InGaZnO₄ in the amorphous phase, Ga atom (with a share of the trapped electrons; neighbours O at 1.89, 1.90 and 1.95 Å; nearest metal Zn at 2.50 Å; 1.47 Å from the defect) at an O vacancy (charge 0; the missing O was bonded to 1 Ga and 2 Zn; nearest metals Ga at 1.5 Å, Zn at 1.5 Å, Zn at 2.2 Å, Ga at 3.2 Å and Ga at 3.6 Å) / LAK on r²SCAN geometries (remark: such values missed their lab check; a learned potential made the glass) / quadrupole coupling C_Q of ⁷¹Ga: -20.1 MHz / field-gradient asymmetry η: 0.43